NiS (nickel sulfide) (R-3m, #166), bismuth substitutional on nickel (BiNi), 1 of 14 replaced
functional: GGA-PBE
net spin magnetisation per cell: 0.003 Bohr magnetons
largest single-site spin moment (m_max): 0.000 Bohr magnetons

ZnO (zinc oxide), arsenic substitutional on oxygen (AsO), 1 of 18 replaced
functional: LDA
net spin magnetisation per cell: 0.976 Bohr magnetons
largest single-site spin moment (m_max): 0.413 Bohr magnetons

Na2SiO3 (Cmc21, #36), zinc substitutional on sodium (ZnNa), 12.5% Zn doping
functional: GGA-PBEsol
remark: doubtful
net spin magnetisation per cell: 0.267 Bohr magnetons
largest single-site spin moment (m_max): 0.072 Bohr magnetons

Cs2Rb2Cl3Br (Pmm2, #25), tellurium substitutional on chlorine (TeCl) (next to 4 Br, 2 Cl, 4 Cs and 4 Rb), doped with 16.7% tellurium and biaxially strained by +0.8% in the (100) plane (tetragonal {110})
functional: GGA-PBE
net spin magnetisation per cell: 1 Bohr magnetons

Cd2SSe (P3m1, #156), neutral cadmium-site vacancy (VCd) (next to 4 S), 32-atom host supercell
functional: GGA-PBEsol
remark: doubtful: the moment doesn't fit the electron count, so bands are partly filled on this k-mesh
net spin magnetisation per cell: 0.597 Bohr magnetons
largest single-site spin moment (m_max): 0.062 Bohr magnetons

In2GaN3 (indium gallium nitride) (P63mc, #186), carbon substitutional on nitrogen (CN) (next to 1 Ga and 3 In), 16.7% C doping
functional: MS2
remark: doubtful
net spin magnetisation per cell: 0.240 Bohr magnetons
largest single-site spin moment (m_max): 0.076 Bohr magnetons

Na4HgP2 (sodium mercury phosphide) (R-3m, #166), neutral sodium-site vacancy (VNa) (10-fold site), 28-atom host supercell
functional: LDA
remark: doubtful
net spin magnetisation per cell: 0.000 Bohr magnetons
largest single-site spin moment (m_max): 0.000 Bohr magnetons

ScGa3Al2N6 (scandium gallium aluminum nitride) (P3m1, #156), tin substitutional on aluminum (SnAl) (site 2 of 2), 25% Sn doping
functional: r²SCAN
remark: doubtful: the moment doesn't fit the electron count, so bands are partly filled on this k-mesh
net spin magnetisation per cell: 0.781 Bohr magnetons
largest single-site spin moment (m_max): 0.173 Bohr magnetons

RbMg2AsSe (I-4m2), neutral As vacancy, under -1% of biaxial strain in the (001) plane (on the ordered crystal's own axes), 25-atom cell
functional: AM05
remark: doubtful
net spin magnetisation per cell: 0.309 Bohr magnetons
largest single-site spin moment (m_max): 0.014 Bohr magnetons

Hf2ZrS5Se (P3m1, #156), vanadium substitutional on hafnium (next to 3 S and 3 Se), 12.5% V doping
functional: PBE+D3(BJ)
net spin magnetisation per cell: 1.001 Bohr magnetons
largest single-site spin moment (m_max): 1.103 Bohr magnetons

MgCdSe2 (magnesium cadmium selenide) (P3m1, #156), neutral hydrogen interstitial (H_{i}), 36-atom host supercell
functional: PBE+D3(BJ)
remark: doubtful: the moment doesn't fit the electron count, so bands are partly filled on this k-mesh
net spin magnetisation per cell: 0.750 Bohr magnetons
largest single-site spin moment (m_max): 0.220 Bohr magnetons

Ni, zinc substitutional (ZnNi), 1 of 27 replaced
functional: GGA-PBEsol
remark: doubtful
net spin magnetisation per cell: 15.45 Bohr magnetons

Sn2Ge3Si3 (P3m1, #156), manganese substitutional on silicon (MnSi) (site 3 of 3), 1 of 12 replaced
functional: rSCAN
remark: doubtful: the moment doesn't fit the electron count, so bands are partly filled on this k-mesh
net spin magnetisation per cell: 3.444 Bohr magnetons
largest single-site spin moment (m_max): 3.612 Bohr magnetons

MgZnO2 (magnesium zinc oxide) (R3m, #160), neutral zinc-site vacancy (VZn), 28-atom host supercell
functional: optB88-vdW
net spin magnetisation per cell: 2 Bohr magnetons
largest single-site spin moment (m_max): 0.258 Bohr magnetons

intermetallic NaBaBi (P31m, #157), neutral sodium interstitial (Na_{i}), 27-atom host supercell
functional: GGA-PBEsol
remark: doubtful
net spin magnetisation per cell: 0.243 Bohr magnetons
largest single-site spin moment (m_max): 0.014 Bohr magnetons

Al4SbPAs2 (Pm, #6), neutral arsenic interstitial (As_{i}), 32-atom host supercell
functional: LDA
remark: doubtful
net spin magnetisation per cell: 0.078 Bohr magnetons
largest single-site spin moment (m_max): 0.007 Bohr magnetons

Al4As3Sb (R3m, #160), neutral aluminum-site vacancy (VAl) (site 3 of 4), 32-atom host supercell
functional: r²SCAN
net spin magnetisation per cell: 1.074 Bohr magnetons
largest single-site spin moment (m_max): 0.233 Bohr magnetons

ZnSiO3 (Imm2, #44), nitrogen substitutional on oxygen (NO) (site 4 of 4), 1 of 18 replaced
functional: GGA-PBEsol
net spin magnetisation per cell: 1 Bohr magnetons

α-Si3N4, carbon substitutional on nitrogen (CN) (site 4 of 4), 1 of 16 replaced
functional: GGA-PBE
net spin magnetisation per cell: 1 Bohr magnetons
largest single-site spin moment (m_max): 0.231 Bohr magnetons

WMoSe3Te (P3m1, #156), neutral selenium on the tungsten site (SeW) (next to 6 Se), 36-atom host supercell
functional: PBE+D3(BJ)
net spin magnetisation per cell: 0.082 Bohr magnetons
largest single-site spin moment (m_max): 0.027 Bohr magnetons

bridgmanite (MgSiO3), neutral magnesium-site vacancy (VMg), 40-atom host supercell
functional: GGA-PBEsol
net spin magnetisation per cell: 2 Bohr magnetons
largest single-site spin moment (m_max): 0.249 Bohr magnetons

GaAl5P3As3 (P3m1, #156), oxygen substitutional on phosphorus (OP) (site 1 of 3), 1 of 9 replaced
functional: r²SCAN
remark: doubtful
net spin magnetisation per cell: 1.001 Bohr magnetons

Ga2Al3As3Sb2 (P1), neutral Al-on-Sb antisite (next to 3 Al and 1 Ga), 30-atom cell
functional: GGA-PBE
remark: doubtful: the moment doesn't fit the electron count, so bands are partly filled on this k-mesh
net spin magnetisation per cell: 0.667 Bohr magnetons
largest single-site spin moment (m_max): 0.060 Bohr magnetons

InGa2N3 (indium gallium nitride) (P63mc, #186), iron substitutional on gallium (FeGa) (site 1 of 2), 1 of 12 replaced
functional: GGA-PBE
net spin magnetisation per cell: 5 Bohr magnetons
largest single-site spin moment (m_max): 3.441 Bohr magnetons

Zr2GeSiO8 (P-4m2, #115), aluminum substitutional on zirconium (AlZr), 1 of 4 replaced
functional: LDA
net spin magnetisation per cell: 1 Bohr magnetons
largest single-site spin moment (m_max): 0.181 Bohr magnetons

rock-salt RbBr (Fm-3m, #225), neutral lithium interstitial (Li_{i}), 32-atom host supercell
functional: GGA-PBE
remark: doubtful
net spin magnetisation per cell: 0.001 Bohr magnetons
largest single-site spin moment (m_max): 0.000 Bohr magnetons

Al4Se3S (P3m1, #156), neutral aluminum-site vacancy (VAl) (site 2 of 4), 32-atom host supercell
functional: vdW-DF-cx
remark: doubtful: the moment doesn't fit the electron count, so bands are partly filled on this k-mesh
net spin magnetisation per cell: 0.556 Bohr magnetons
largest single-site spin moment (m_max): 0.051 Bohr magnetons

Li2CaSiO4 (I-42m, #121), neutral calcium on the lithium site (CaLi), 32-atom host supercell
functional: r²SCAN
net spin magnetisation per cell: 1 Bohr magnetons
largest single-site spin moment (m_max): 0.219 Bohr magnetons

spinel Sn3N4, neutral tin-site vacancy (VSn) (6-fold site), 28-atom host supercell
functional: GGA-PBEsol
net spin magnetisation per cell: 4.002 Bohr magnetons
largest single-site spin moment (m_max): 0.399 Bohr magnetons

Mg2OsH6 (magnesium osmium hydride) (Fm-3m, #225), scandium substitutional on magnesium (ScMg), 1 of 8 replaced
functional: HSE
remark: doubtful
net spin magnetisation per cell: 0.500 Bohr magnetons
largest single-site spin moment (m_max): 0.071 Bohr magnetons

sulvanite Cu3NbSe4, rhenium substitutional on niobium (ReNb), 1 of 4 replaced
functional: WC
net spin magnetisation per cell: 2 Bohr magnetons
largest single-site spin moment (m_max): 1.022 Bohr magnetons

GeSi2N4 (Pm, #6), carbon substitutional on nitrogen (CN) (site 6 of 8), 1 of 16 replaced
functional: GGA-PBE
net spin magnetisation per cell: 1 Bohr magnetons
largest single-site spin moment (m_max): 0.702 Bohr magnetons